Simulation summary

Task: estimate the r²SCAN result for Lu5BiSe4 (Immm).
Answer: mean density of states in a window of roughly ±0.2 eV centred on EF 0.416 states/eV per atom

Q: What does r²SCAN give for TlF (#57)?
A: The calculated direct band gap is 3.283 eV.